DFT results

YIn₂ScO₆ [P1, no. 1] by r²SCAN -> elastic Debye temperature θD 465.2 K